Task: estimate the DFT (r2SCAN) result for CaGaAlS4 in I-4.
Answer: formation energy per atom -1.44 eV/atom

Q: What does G₀W₀@r2SCAN (with r2SCAN's spin-orbit coupling added) give for Cs2BiH in Pnma?
A: The theoretical minimum direct band gap (G0W0+SOC) is 1.78 eV and the theoretical G₀W₀+SOC gap difference Eg(direct) − Eg(fundamental) is 0.00 eV.

Task: estimate the hybrid DFT (HSE06) result for Ca3Ti2ON4 in Immm.
Answer: theoretical minimum vertical gap between the valence and conduction bands 1.95 eV

Q: What does hybrid DFT (HSE06) give for PbPdF6 in R-3m?
A: The theoretical electronic band gap is 3.19 eV.

Q: What does DFT (r2SCAN) give for Dion–Jacobson CsBa2Ta3O10?
A: The ε∞ is 4.05, the lowest optical phonon frequency is 44 cm⁻¹ and the highest Γ-point phonon frequency including LO–TO splitting is 949 cm⁻¹.

Task: estimate the r2SCAN+rVV10 result for cubic perovskite rubidium calcium hydride.
Answer: total magnetic moment per atom 0.00 Bohr magnetons per atom

Q: What does isotropic Eliashberg theory in r2SCAN give for AcAgSn in P63/mmc?
A: The superconducting critical temperature Tc (isotropic Migdal–Eliashberg, r2SCAN) is 0.0 K.

Q: What does DD-r2SCANH with spin-orbit coupling give for dilead silicate (Pb2SiO4) in C2?
A: The theoretical electronic band gap is 5.24 eV.